DFT results

| Crystal | Space group | System | Theory | Cohesive stress at a rigid separation of 2.2 Å [GPa] |
|---|---|---|---|---|
| Si | Fd-3m, no. 227 | cleavage along a (111) plane doped with As at Si sites, 1.95 As per nm² or 1 per 4 primitive cells of the plane, neutral cell, cut between atomic planes 2.36 Å apart | DFT-r2SCAN | 2.23 |